Computed values

Compound  Symmetry  Theory  Calculated direct gap Eg^dir [eV]  Calculated fundamental gap including spin–orbit effects [eV]
P3 Sr1  #12  hybrid DFT (HSE06)  0.92  0.92